{"formula": "Fe₅CoO₈", "sg": "R-3m", "xc": "DFT-r2SCAN", "calculated electronic band gap [eV]": 0.00}
{"formula": "Au₂PuSi₂", "sg": "I4/mmm", "xc": "DFT-r2SCAN", "calculated electronic band gap [eV]": 0.00}
{"formula": "Ni₂Cu₃S₁₂", "sg": "P2/m", "xc": "r²SCAN+rVV10", "calculated electronic band gap [eV]": 0.00}
{"formula": "hexagonal perovskite cesium vanadium trichloride", "xc": "DFT-HSE06", "calculated electronic band gap [eV]": 4.37}
{"formula": "perovskite bismuth indate", "sg": "Pna2₁", "xc": "DFT-HSE06", "calculated electronic band gap [eV]": 4.15}
{"formula": "Cr2V3Se6", "sg": "R3", "xc": "DFT-HSE06", "calculated electronic band gap [eV]": 0.58}
{"formula": "Li₃CsTe₂", "sg": "C2/m", "xc": "DFT-HSE06", "calculated electronic band gap [eV]": 3.35}
{"formula": "tetragonal Na3SbS4", "sg": "P-421c", "xc": "DFT-HSE06", "calculated electronic band gap [eV]": 3.17}
{"formula": "Li3ScBi2", "sg": "I-42d", "xc": "r²SCAN+rVV10", "calculated electronic band gap [eV]": 1.30}
{"formula": "C₈P₂O₅", "sg": "R32", "xc": "r²SCAN+rVV10", "calculated electronic band gap [eV]": 0.00}
{"formula": "CuRb₂P", "sg": "Cmcm", "xc": "DFT-HSE06", "calculated electronic band gap [eV]": 1.88}
{"formula": "CuLu₂LiSe₄", "sg": "R-3m", "xc": "DFT-HSE06", "calculated electronic band gap [eV]": 1.17}
{"formula": "TaAg₂NaS₄", "sg": "P-42m", "xc": "DFT-r2SCAN", "calculated electronic band gap [eV]": 2.13}
{"formula": "TiTa4As3P2", "sg": "P63/mmc", "xc": "DFT-HSE06", "calculated electronic band gap [eV]": 0.00}
{"formula": "calcite-type magnesium carbonate", "xc": "an optimally tuned hybrid", "calculated electronic band gap [eV]": 9.33}
{"formula": "indium oxyfluoride", "sg": "Pbcm", "xc": "DFT-HSE06", "calculated electronic band gap [eV]": 2.76}